Calculated properties

DD-PBE0 on HSE06 geometries run on baddeleyite (ZrO2), pair made of a vacancy on the O sublattice and substitutional Ga on the Zr site, charge 0, spin 1/2, on the O site with 3 Zr at a mean 2.09 Å, about C1 symmetry, nucleus: Zr with 7 O at 2.06 to 2.29 Å, 3.4 Å from the atom with the most spin (remark: not checked against measurements; this charge is never the stable one) finished: CQ(⁹¹Zr) = -28.0 MHz
r2SCAN on HSE06 geometries run on ordered Hf0.5Zr0.5O2 in Pc, pair made of substitutional Ti on the Hf site and substitutional Al on the Zr site, polar orthorhombic phase, Hf and Zr in alternate (001) planes, charge 0, spin 1/2, about C1 symmetry, nucleus: Zr with 7 O at 2.03 to 2.30 Å, 3.69 Å from the atom with the most spin (remark: a lower, rearranged state exists; the sign means little, as η is near 1) finished: CQ(⁹¹Zr) = 19.8 MHz